With r2SCAN+rVV10, we obtain for PuAuBi2 [P4/nmm] a plasma energy of 3.14 eV, a root-mean-square Fermi velocity of 4.12 ×10⁵ m/s, a resistivity–mean free path product (ρλ) of 24.0 ×10⁻¹⁶ Ω m², a plasma frequency along the direction where it is lowest of 1.53 eV, a highest plasma frequency ωp in any direction of 3.68 eV and a ρλ product along the best axis of 18.2 ×10⁻¹⁶ Ω m².

With DFT (r2SCAN), we obtain for Sc3As2 [P4/m] a plasma energy of 1.93 eV, a root-mean-square Fermi velocity of 2.14 ×10⁵ m/s, a resistivity–mean free path product (ρλ) of 30.1 ×10⁻¹⁶ Ω m², a plasma frequency along the direction where it is lowest of 1.39 eV, a highest plasma frequency ωp in any direction of 2.71 eV and a ρλ product along the best axis of 15.7 ×10⁻¹⁶ Ω m².

With DFT (r2SCAN), we obtain for NdNiSi2 [Cmcm] a plasma energy of 4.60 eV, a root-mean-square Fermi velocity of 5.84 ×10⁵ m/s, a resistivity–mean free path product (ρλ) of 14.7 ×10⁻¹⁶ Ω m², a plasma frequency along the direction where it is lowest of 3.58 eV, a highest plasma frequency ωp in any direction of 5.17 eV and a ρλ product along the best axis of 12.1 ×10⁻¹⁶ Ω m².

Calculations on copper indium ditelluride (CuInTe2) [R3m] with r2SCAN+rVV10 yield a plasma energy of 0.73 eV, a root-mean-square Fermi velocity of 2.89 ×10⁵ m/s, a resistivity–mean free path product (ρλ) of 289 ×10⁻¹⁶ Ω m², a plasma frequency along the direction where it is lowest of 0.73 eV, a highest plasma frequency ωp in any direction of 0.74 eV and a ρλ product along the best axis of 274 ×10⁻¹⁶ Ω m².

With DFT (r2SCAN), we obtain for CaSc2Pd4Ga [R-3m] a plasma energy of 4.49 eV, a root-mean-square Fermi velocity of 4.75 ×10⁵ m/s, a resistivity–mean free path product (ρλ) of 12.5 ×10⁻¹⁶ Ω m², a plasma frequency along the direction where it is lowest of 4.40 eV, a highest plasma frequency ωp in any direction of 4.68 eV and a ρλ product along the best axis of 11.8 ×10⁻¹⁶ Ω m².

With DFT (r2SCAN), we obtain for CuGaAl [P42/mmc] a plasma energy of 8.22 eV, a root-mean-square Fermi velocity of 12.2 ×10⁵ m/s, a resistivity–mean free path product (ρλ) of 9.31 ×10⁻¹⁶ Ω m², a plasma frequency along the direction where it is lowest of 7.97 eV, a highest plasma frequency ωp in any direction of 8.35 eV and a ρλ product along the best axis of 9.00 ×10⁻¹⁶ Ω m².

With DFT (r2SCAN), we obtain for La4Ni3Ge8 [Pmm2] a plasma energy of 3.66 eV, a root-mean-square Fermi velocity of 5.06 ×10⁵ m/s, a resistivity–mean free path product (ρλ) of 19.7 ×10⁻¹⁶ Ω m², a plasma frequency along the direction where it is lowest of 1.71 eV, a highest plasma frequency ωp in any direction of 4.52 eV and a ρλ product along the best axis of 13.0 ×10⁻¹⁶ Ω m².

With DFT (r2SCAN), we obtain for MgZrPt2Bi2 [I-42d] a plasma energy of 0.35 eV, a root-mean-square Fermi velocity of 2.38 ×10⁵ m/s, a resistivity–mean free path product (ρλ) of 997 ×10⁻¹⁶ Ω m², a plasma frequency along the direction where it is lowest of 0.28 eV, a highest plasma frequency ωp in any direction of 0.38 eV and a ρλ product along the best axis of 868 ×10⁻¹⁶ Ω m².

With DFT (r2SCAN), we obtain for Ca2Ir3Sn5 [Cmc21] a plasma energy of 3.44 eV, a root-mean-square Fermi velocity of 4.32 ×10⁵ m/s, a resistivity–mean free path product (ρλ) of 19.4 ×10⁻¹⁶ Ω m², a plasma frequency along the direction where it is lowest of 2.15 eV, a highest plasma frequency ωp in any direction of 4.94 eV and a ρλ product along the best axis of 9.76 ×10⁻¹⁶ Ω m².

With DFT (r2SCAN), we obtain for Pt8Cu2Au [C2/m] a plasma energy of 3.51 eV, a root-mean-square Fermi velocity of 2.64 ×10⁵ m/s, a resistivity–mean free path product (ρλ) of 12.7 ×10⁻¹⁶ Ω m², a plasma frequency along the direction where it is lowest of 3.14 eV, a highest plasma frequency ωp in any direction of 3.90 eV and a ρλ product along the best axis of 11.6 ×10⁻¹⁶ Ω m².

With DFT (r2SCAN), we obtain for La2CuIn7 [P4mm] a plasma energy of 3.24 eV, a root-mean-square Fermi velocity of 6.03 ×10⁵ m/s, a resistivity–mean free path product (ρλ) of 30.6 ×10⁻¹⁶ Ω m², a plasma frequency along the direction where it is lowest of 2.10 eV, a highest plasma frequency ωp in any direction of 3.68 eV and a ρλ product along the best axis of 24.8 ×10⁻¹⁶ Ω m².

With DFT (r2SCAN), we obtain for Y4Mg3Mn2 [P2/m] a plasma energy of 1.75 eV, a root-mean-square Fermi velocity of 1.94 ×10⁵ m/s, a resistivity–mean free path product (ρλ) of 35.3 ×10⁻¹⁶ Ω m², a plasma frequency along the direction where it is lowest of 1.25 eV, a highest plasma frequency ωp in any direction of 2.30 eV and a ρλ product along the best axis of 24.1 ×10⁻¹⁶ Ω m².

Calculations on Hf5Ti5Sn6 [Amm2] with DFT (r2SCAN) yield a plasma energy of 2.14 eV, a root-mean-square Fermi velocity of 2.48 ×10⁵ m/s, a resistivity–mean free path product (ρλ) of 28.3 ×10⁻¹⁶ Ω m², a plasma frequency along the direction where it is lowest of 1.81 eV, a highest plasma frequency ωp in any direction of 2.67 eV and a ρλ product along the best axis of 19.9 ×10⁻¹⁶ Ω m².

With DFT (r2SCAN), we obtain for NdCr2Si2 [I4/mmm] a plasma energy of 3.03 eV, a root-mean-square Fermi velocity of 3.76 ×10⁵ m/s, a resistivity–mean free path product (ρλ) of 21.8 ×10⁻¹⁶ Ω m², a plasma frequency along the direction where it is lowest of 2.60 eV, a highest plasma frequency ωp in any direction of 3.22 eV and a ρλ product along the best axis of 20.0 ×10⁻¹⁶ Ω m².

With DFT (r2SCAN), we obtain for MgHfZr2 [P4/mmm] a plasma energy of 3.93 eV, a root-mean-square Fermi velocity of 3.72 ×10⁵ m/s, a resistivity–mean free path product (ρλ) of 12.9 ×10⁻¹⁶ Ω m², a plasma frequency along the direction where it is lowest of 3.47 eV, a highest plasma frequency ωp in any direction of 4.14 eV and a ρλ product along the best axis of 11.1 ×10⁻¹⁶ Ω m².

Calculations on CaMgAu4Sn2 [R-3m] with DFT (r2SCAN) yield a plasma energy of 5.04 eV, a root-mean-square Fermi velocity of 8.16 ×10⁵ m/s, a resistivity–mean free path product (ρλ) of 16.4 ×10⁻¹⁶ Ω m², a plasma frequency along the direction where it is lowest of 4.57 eV, a highest plasma frequency ωp in any direction of 5.26 eV and a ρλ product along the best axis of 15.1 ×10⁻¹⁶ Ω m².